According to r²SCAN+D3(BJ), a neutral vacancy on the Ge sublattice (site 1 of 2) in a sheet of GeAsSe (periodic cell with 24 atoms) has an EA of 4.3 eV.
At the revPBE level, Pt6NiPdSi8 (space group Cm, #8) (remark: doubtful: it includes the strain energy of another functional's geometry) shows an E_f of -0.6 eV per atom.